{"formula": "Si-I", "case": "zinc-zinc pair (Zn_Si–Zn_Si), charge 0, spin 1, about D3d symmetry, nucleus: Si with 4 Si at 2.35 to 2.36 Å, 3.8 Å from the atom with the most spin, mean of 12 alike", "xc": "PBEsol on HSE06 geometries", "remark": "the ground state is unsure; probably depends on the cell's size; the isotropic part lacks core polarization", "A_iso(²⁹Si) [MHz]": -2.11, "anisotropic HF interaction constant b for ²⁹Si (defined by A∥ = a + 2b) [MHz]": -1.24}